DFT results

glassy Hf–Si–Ta–O (16.4 at.% Hf, 9 at.% Si, 6.8 at.% Ta and 67.8 at.% O) by r²SCAN (remark: a learned potential made the glass) -> static dielectric constant 11.7
glassy Zr–La–Si–Hf–O (12.9 at.% Zr, 9.8 at.% La, 7.7 at.% Si, 4.5 at.% Hf and 65 at.% O) by r²SCAN (remark: a learned potential made the glass) -> static dielectric constant 17.0
amorphous Sb28Ga13Se59 by r²SCAN (remark: a learned potential made the glass) -> static dielectric constant 24.3
amorphous Sb9S51Se40 by r²SCAN (remark: a learned potential made the glass) -> static dielectric constant 8.32
amorphous Sn43Zn29Ga28 oxide by r²SCAN (remark: a learned potential made the glass) -> static dielectric constant 13.1
glassy Hf–Ta–O (31 at.% Hf, 2 at.% Ta and 67 at.% O) by r²SCAN (remark: a learned potential made the glass) -> static dielectric constant 20.0
glassy SiTeSe (atomic ratio Si:Te:Se = 30:59:11) by r²SCAN (remark: a learned potential made the glass) -> static dielectric constant 12.5
glassy Sn–Zn–In–Ga–O (23.1 at.% Sn, 6.6 at.% Zn, 5.1 at.% In, 1.8 at.% Ga and 63.3 at.% O) by r²SCAN (remark: a learned potential made the glass) -> static dielectric constant 15.0